Calculated properties

compound & symmetry & case & functional & density of states within about 0.2 eV of the Fermi level [states/eV per atom] \\
\hline
PtZrGe$_{2}$(100) & Pmn2$_{1}$, No. 31 & slab thickness = 8.2 Å & DFT (PBE) & 0.523 \\